With r2SCAN meta-GGA, we obtain for monoclinic KTbP2O7·2H2O (space group #14) a formation enthalpy of -2.26 eV per atom.